DFT results

Pd$_{2}$Al$_{3}$ (space group No. 164), Pd excess of 0.2 at.% | r²SCAN + transition-state theory with r²SCAN vibrations (remark: this method missed its lab check on diffusion in compounds; a lower path may exist) | local Arrhenius slope −k$_{B}$ ∂ln D/∂(1/T) at 300 °C for net-transport, non-tracer D of Pd along c: 4.11 eV | log10 D_Pd (cm²/s) at 100 °C, ∥ c, net transport, not tracer: -52.3 | log10 D_Pd (cm²/s) at 300 °C, ∥ c, net transport, not tracer: -33.0 | log10 D_Pd (cm²/s) at 400 °C, ∥ c, net transport, not tracer: -27.6 | D$_{0}$,c(Pd), net-transport diffusivity, not tracer: 2000 cm²/s | activation volume for net-transport (non-tracer) diffusion of Pd along the c axis: 0.53 atomic volumes